DFT results

When V4AlTe8 (No. 216) is calculated with SevenNet-0 (machine-learned potential), the enthalpy of formation is -0.37 eV atom⁻¹. We ran PBEsol on a sheet of GaSe and found that its calculated direct band gap is 1.804 eV. When TiMo3N4 (No. 10) (on the lattice of HfMo3N4) is calculated with SCAN, the DOS within ~0.2 eV of EF is 0.473 states/eV per atom. We ran PBE on gallium phosphide (No. 166) and found that its average electron effective mass is 0.28 m_e. In the lab, GaP (zincblende, F-43m) shows an electron mass of 0.35 m_e (X minimum).